DD-RSH-CAM with spin-orbit coupling run on Mg₂ZnS₃ (Cc) finished: calculated band gap = 5.0 eV
G0W0 from r2SCAN run on dolomite-type MgCd(CO3)2 (R-3) finished: calculated Eg^QP (G₀W₀) = 7.03 eV
the study of doping limits (r2SCAN+rVV10, against HSE06's band edges) run on AgOCN (P2₁/m) finished: depth of the n-type pinning level below the bottom of the conduction band = 2.44 eV
PBEsol run on Nb₂CrB₂ (P4/mbm) finished: crystallographic density Dx = 7.69 g/cm3, E_compound − E_competing phases = -13 meV per atom, electronic DOS g(EF) = 0.31 per eV per atom